First-principles data

When Ge₂Si₉C (space group P3m1) is calculated with DFT (PBEsol), the lattice constant a is 3.750 Å, the lattice constant c is 18.68 Å, the density is 2.993 g/cm³, the mean distance to the nearest neighbour is 2.252 Å, the shortest distance from Si to its first shell of neighbours is 1.921 Å and the longest distance from Si to its first shell of neighbours is 2.425 Å. We ran PBE+D3(BJ) on ordered W₀.₅Mo₀.₅SeTe (space group P6̄m2) and found that its lattice constant a is 3.375 Å, its lattice constant c is 13.25 Å, its density is 8.800 g/cm³, its mean distance to the nearest neighbour is 2.623 Å, its shortest distance from Se to its first shell of neighbours is 2.554 Å and its longest distance from Se to its first shell of neighbours is 2.554 Å.